DFT results

Crystal	Functional	Maximum Al–C bond distance in the adsorbate [Å]	Longest C–C bond in the adsorbed species [Å]
Al(CH3CH(CH2)CH3)2Cp adsorbed on Al-terminated Al3Ti(110)	rev-vdW-DF2	2.25	1.54
Al(CH2CHCH2) on the Al/Co-terminated (110) surface of CoAl	rev-vdW-DF2	2.46	1.50